At the PET-OMat-S (machine-learned potential) level, HfTiAuCu intermetallic in P4mm, no. 99 shows a lowest optical phonon frequency at Γ (imaginary shown as negative) of 99.61 cm⁻¹.